Simulation summary

diamond cubic Si, Mn_Si defect, charge -1, spin 2, about Cs symmetry, nucleus: Si with 3 Si at 2.33 to 2.36 Å and 1 Mn at 2.47 Å, 2.47 Å from the atom with the most spin / DFT-HSE06 (remark: may be spin-contaminated) / N↑ − N↓ in the atom's Voronoi cell: -0.219 electrons / l = 0 projected spin population in the atom's PAW sphere: -0.022 electrons / site-projected net spin of p character (PAW sphere): -0.110 electrons / d-orbital spin population in the atom's PAW sphere: 0.007 electrons